DFT results

Within r2SCAN+rVV10, an unsupported 6-cation-layer ZrO2 (101) slab cleaved from the tetragonal P42/nmc phase (indexed on a 3.6 × 3.6 × 5.2 Å cell, with 2 H2O taken up on each face, doped with 1 La for Zr and 1 interstitial H per 45 Å² cell, dopants in the middle layers) (remark: not checked against measurements; sensitive to the arrangement of H) is found to have an absolute change in vacuum-level offset upon doping of 0.59 eV.